First-principles data

Within the RPA on a reaction (on r2SCAN's orbitals), SnI2Cl2 [C2/c] is found to have an energy to give off solid I by the RPA of 0.21 eV per I atom.